First-principles data

Crystal & Space group & Method & Theoretical electronic band gap [eV] \\
\hline
BaPtF6 & R-3 & HSE06 & 4.92 \\